crystal & system & theory & remark & minimum Co-Cu distance [Å] & q_Bader(Co solute) [e] & GB expansion along the plane normal, referenced to the clean GB [Å] & Co solute magnetic moment [Bohr magnetons] \\
\hline
Co at the Σ13 (320)[001] symmetric tilt grain boundary in fcc Cu & substituting for Cu, 4.34 solute atoms per nm² & r²SCAN & the solute's site lies off the boundary plane & 2.66 & 0.26 & 0.01 & 1.92 \\